We ran PBEsol on orthorhombic In₂N₇Sc₅ (Immm) (29% unlike-species pairs, Immm ordering) and found that its energy relative to the Immm ordering with 48% unlike pairs is -12.22 meV atom⁻¹.